{"compound": "BaSr2Al2P4", "space_group": "C2/m", "method": "r2SCAN+rVV10 shifted to the HSE06 gap", "refractive index in the long-wavelength limit": 2.76, "ε_inf": 7.63, "refractive index n (λ = 589 nm)": 3.07, "static electronic birefringence": 0.122, "birefringence value (Δn) at λ = 589 nm": 0.217, "photon energy at which the direct absorption coefficient reaches 1 μm⁻¹ [eV]": 1.31}
{"compound": "Tl2CuPa2S6", "space_group": "C2/m", "method": "r2SCAN+rVV10 shifted to the HSE06 gap", "refractive index in the long-wavelength limit": 2.82, "ε_inf": 7.96, "refractive index n (λ = 589 nm)": 2.94, "static electronic birefringence": 0.557, "birefringence value (Δn) at λ = 589 nm": 0.519, "photon energy at which the direct absorption coefficient reaches 1 μm⁻¹ [eV]": 0.99}
{"compound": "FeSn(BO3)2", "space_group": "P-1", "method": "r2SCAN+U shifted to the HSE06 gap", "refractive index in the long-wavelength limit": 1.84, "ε_inf": 3.37, "refractive index n (λ = 589 nm)": 1.86, "static electronic birefringence": 0.090, "birefringence value (Δn) at λ = 589 nm": 0.095, "Abbe number (νd)": 43}
{"compound": "CsYSnCl6", "space_group": "P312", "method": "r2SCAN+rVV10 shifted to the HSE06 gap", "refractive index in the long-wavelength limit": 1.75, "ε_inf": 3.06, "refractive index n (λ = 589 nm)": 1.80, "static electronic birefringence": 0.044, "birefringence value (Δn) at λ = 589 nm": 0.053, "Abbe number (νd)": 23}
{"compound": "CHO", "space_group": "P-1", "method": "r2SCAN+rVV10 shifted to the HSE06 gap", "refractive index in the long-wavelength limit": 1.72, "ε_inf": 2.96, "refractive index n (λ = 589 nm)": 1.76, "static electronic birefringence": 0.310, "birefringence value (Δn) at λ = 589 nm": 0.354, "Abbe number (νd)": 23}
{"compound": "BiGaSeO6", "space_group": "P-31c", "method": "r2SCAN shifted to the HSE06 gap", "refractive index in the long-wavelength limit": 2.15, "ε_inf": 4.60, "refractive index n (λ = 589 nm)": 2.22, "static electronic birefringence": 0.030, "birefringence value (Δn) at λ = 589 nm": 0.037, "Abbe number (νd)": 19}
{"compound": "Sr2OClF", "space_group": "C2/m", "method": "r2SCAN shifted to the HSE06 gap", "refractive index in the long-wavelength limit": 1.64, "ε_inf": 2.70, "refractive index n (λ = 589 nm)": 1.67, "static electronic birefringence": 0.045, "birefringence value (Δn) at λ = 589 nm": 0.046, "Abbe number (νd)": 44}
{"compound": "pyrite platinum dinitride", "method": "r2SCAN shifted to the HSE06 gap", "refractive index in the long-wavelength limit": 3.87, "ε_inf": 15.0, "refractive index n (λ = 589 nm)": 4.52, "photon energy at which the direct absorption coefficient reaches 1 μm⁻¹ [eV]": 2.73, "calculated energy difference ΔE (absorption onset minus band gap) [eV]": 0.28, "photon energy at which the direct absorption coefficient reaches 10 μm⁻¹ [eV]": 2.73}